Simulation summary

crystal & space group & case & functional & remark & result \\
\hline
ZrAlPb2 & Pmma & - & PET-OMat-S (machine-learned potential) & - & formation enthalpy 0.1 eV per atom \\
Li4SiO4 & Cmcm & - & rigid-ion Morse (force field) & - & bulk modulus K 120 GPa \\
HfSTe & - & two-dimensional crystal, +2% biaxial strain in its plane & DFT-PBEsol & doubtful: the gap is so narrow that the bands may be crossed or inverted & calculated electronic band gap 0.1 eV \\
cesium strontium bromide & Pnma, no. 62 & +3% biaxial strain in the (001) plane & SevenNet-0 (machine-learned potential) & - & E$_{strain}$ 4.928 meV atom⁻¹; mean in-plane stress σ$_{∥}$ (positive = tensile) 0.627 GPa \\